We ran HSE06 hybrid DFT on Ge-site Si (Si$_\text{Ge}$) in Sr$_{2}$Zn$_{2}$GeSn (space group P$\bar{6}$m2) (site fraction 1/4) and found that its electronic DOS in a window of about ±0.4 eV centered on the Fermi energy is 0.218 states/eV per atom.
We ran HSE12s on a neutral Cu interstitial in CaMgF4 (space group C2/c) (24-atom cell) (remark: doubtful) and found that its theoretical maximum gap around the Fermi energy is 3.198 eV.